With DFT (PBEsol), we obtain for HgSnBiSb (I212121) a DOS within ~0.2 eV of E_F of 0.122 states/eV per atom.
Calculations on rhombohedral WNbTa₂C₃ (R3m) with hybrid DFT (HSE06) yield a DOS within ~0.2 eV of E_F of 0.305 states/eV per atom.
With DFT (r2SCAN), we obtain for RuSi (Pnma) a DOS within ~0.2 eV of E_F of 0.639 states/eV per atom and an energy relative to the CsCl-type phase of 71.38 meV atom⁻¹.
With hybrid DFT (HSE06), we obtain for tetragonal Al₄Ti₂Sc (I4/mmm) a DOS within ~0.2 eV of E_F of 0.609 states/eV per atom.
Calculations on hexagonal TiSTe (P6₃mc) with SCAN+rVV10 yield a DOS within ~0.2 eV of E_F of 0.425 states/eV per atom.
With revTPSS, we obtain for BaScSn (P4/nmm) a DOS within ~0.2 eV of E_F of 1.278 states/eV per atom.
Calculations on hexagonal ZrScN (P-6m2) with rev-vdW-DF2 yield a DOS within ~0.2 eV of E_F of 0.370 states/eV per atom.
With WC, we obtain for hexagonal Hf₂OS (P6₃/mmc) a DOS within ~0.2 eV of E_F of 0.362 states/eV per atom.